formula  space group  system  method  remark  result
bare monoclinic-phase HfO2 (001) substrate  -  surface Hf atom (bonded to 5 O, and to Cl of the adsorbate; 0.9 Å below the adsorbate-free surface's top heavy atom) beside intact adsorbed TaCl5, adsorbed at an areal density of 0.95/nm²  r2SCAN on r2SCAN+rVV10 geometries  the surface is metastable, as it has a lower form; at best metastable, as a reacted form is lower  net Bader charge of the hafnium atom in the ground state 2.59 e; Hf Bader charge (core-hole state, incl. hole charge) 2.72 e
substitutional Co on the Ni sublattice at the Σ5 (310)/[001] STGB in fluorite NiSi2  -  one solute per 0.92 nm² of boundary area  RPBE  not checked against measurements; the fracture surfaces are metastable; the cut leaves faces that lie above the crystal's plain ones  ΔW_sep per solute atom (Rice-Wang), solute at the most stable site of either fracture surface, negative for embrittlement 0.28 eV
single H trapped at an O vacancy in amorphous In–W–O with an In:W cation ratio of 14:1  -  q = +1, H bound to 3 In at 1.92/2.01/2.27 Å, closest H···O contact 2.60 Å  r2SCAN  a learned potential made the glass; this method's wavenumbers just missed their lab check  highest-frequency H vibrational mode (harmonic) 1166 cm⁻¹; net charge on H by Bader partitioning -0.47 e
single Au impurity in carbon-doped silicon oxide (SiCOH) with 25% CH2 bridging  -  charge +3, Fermi level at the gap centre, ⟨lowest-energy site⟩ averaged over the simulation cells  r2SCAN+rVV10 on r2SCAN geometries  not checked against measurements; the glass is a bond-switching model  dissolution energy relative to bulk Au 9.75 eV; solution energy relative to a free gold atom 5.93 eV
reaction Ni(acac)2* → Ni(acac)* + acac* on Al-terminated Ni2Al3(10-11)  -  acac: acetylacetonate  optB88-vdW//rev-vdW-DF2  this method puts whole depositions too far uphill  ΔE_rxn (species adsorbed separately) -1.46 eV
CCHCHCC* → CCHCHC* + C* on Rh(100)  -  -  rev-vdW-DF2  not checked against measurements  ΔE_rxn (species adsorbed separately) -1.08 eV
2H-MoTe2  P63/mmc  interstitial Ti  DD-RSH-CAM  a lower state may be missing; a charge may not be stable; this method missed its lab check  upper limit of the stable charge-state range 2 e; lowest charge state that is stable -2 e
XeF2 on the bare (111) surface of bixbyite Y2O3  -  undissociated, 0.52 molecules/nm²  r2SCAN+rVV10  at best metastable, as a reacted form is lower in r2SCAN+rVV10  E_def,surf 0.05 eV; adsorbate distortion energy 0.01 eV; interaction energy of adsorbate and substrate frozen in their adsorbed geometries -0.58 eV; change in nonlocal dispersion energy on adsorption -0.19 eV; change in vibrational zero-point energy (ZPE) due to adsorption 0.02 eV; highest normal-mode wavenumber of the adsorbate in the harmonic approximation 518 cm⁻¹
hydroxylated α-Al2O3(0001) (15.3 bridging OH/nm²)  -  band of the symmetric C-H stretch of CH3 bonded to C (2 modes per cell) at the reacting site after the step Ru(dmbd)(CO)3 → Ru(dmbd)(CO)2* + CO (dmbd = 2,3-dimethylbutadiene), 1.4 nm² supercell  r2SCAN+rVV10  not checked against measurements; the product may have lower forms  IR intensity per cell with the field normal to the surface 31 km/mol
distorted, bare (100) slab of cubic TaN  -  S atom (in OS; bonded to O, and to Ta of the surface) of reacted SOCl2 (split into OS (on Ta) and 2 × Cl (on Ta)), adsorbed at an areal density of 0.65/nm²  RPBE ΔSCF on r2SCAN+rVV10 geometries  its lab check passed, but had no case like this; the thin slab distorts; the surface is metastable, as it has a lower form; the slab is probably too thin, so it may be 0.4 eV off; other products may be lower  S 2p3/2 binding energy (referenced to the Fermi level, calibrated to one measured line) 162.15 eV
clean TiN(100)  -  C atom (in C10H24N3W; bonded to 3 H and C; one of 6 alike) of the adsorbed product of the step W(NtBu)2(NMe2)2 → W(NtBu)2(NMe2)* + NMe2*, adsorbed at an areal density of 0.86/nm²  r2SCAN ΔSCF on r2SCAN+rVV10 geometries  its lab check passed, but had no case like this; the product may have lower forms; the hole is probably overscreened in this small cell  C 1s binding energy (referenced to the Fermi level, calibrated to one measured line) 285.52 eV
cubic diamond (C)  -  substitutional Au impurity (AuC), q = -1, S = 1, approx. C3v  PBEsol on HSE06 geometries  -  total gold spin population 0.46 electrons; total carbon spin population 1.55 electrons
ZnSnO3 in the amorphous state  -  reaction Zn-O + NH3 → Zn-NH2 + H-O of one molecule with one Zn-O bond, one scissile bond (1.92 Å, chosen for a low TS), attacked Zn center bound to 4 O, leaving-group O to 2 Zn and 1 Sn at 123° and 125° to the scissile bond  r2SCAN+rVV10  barely checked against measurements; a learned potential made the glass; other bonds change too; probably about 0.2 eV too low, to judge by coupled cluster on molecules; the search is unsure in glasses with a metal; includes the molecule's move from another atom, where it may react more easily; the attacked bond doesn't fully break  barrier to reaction from the molecule's energetically most favourable state beside the bond 0.72 eV
Mo(C6H6)(CO)3* → Mo(cyclo[CCHCHCHCHCH])(CO)3* + H* on NH-precovered Mo(110) (9.1 NH/nm²)  -  1.75 nm² surface supercell  harmonic transition-state theory on RPBE//rev-vdW-DF2  the barrier may be too high, as the path starts above the reactants' lowest state; counts from the reactant's rearranged layer; the top may be too high, as its layer is in a higher form than the reactant's; may be too fast, as any rise to the separated fragments isn't counted  log10 of the unblocked reaction probability per gas-surface encounter at 300 °C (no blocking by the layer) -14.6
hexagonal La2O3  P-3m1  interstitial O, net spin 1 μB at charge +1 and 0 μB at charge 0  HISS  one charge is never the lowest (negative U); the carrier changes its orbital on the way; the host also self-traps holes; from an extrapolated curve; such barriers missed their lab check, and real ones can be far lower  classical hole trapping barrier from configuration-coordinate potential energy curves, defect charge 0 before capture 0.03 eV
solid Fe(C9H15O2)3 (C9H15O2 has SMILES CCCCC(C(C)=O)=C(C)[O-])  -  molecular crystal, space group P-1, Z = 2 in the primitive cell, hypothetical structure based on the Co analogue  rev-vdW-DF2  -  density 1.270 g/cc